First-principles data

formula	symmetry	case	method	remark	surface energy [J/m²]
AgCl₆CrTl₂	#12	(010) surface, film thickness 10.3 Å	PBEsol	-	0.18
CoNiPt₂	#139	(100) surface, film thickness 9.4 Å	r2SCAN+rVV10	doubtful: it includes the strain energy of another functional's geometry	2.58
Au₂GaScZn₂	#164	(112̄0) surface, film thickness 8.9 Å	PET-OMAD-S (machine-learned potential)	-	1.08
CNb₂Sb	#166	(112̄0) surface, film thickness 9.8 Å	HSE12s	doubtful: it includes the strain energy of another functional's geometry	2.06